First-principles data

Q: What does MS2 give for Sb (P63/mmc)?
A: The mean Fermi velocity is 10.90 10⁵ m/s and the energy relative to the R-3m structure is 124.8 meV/atom.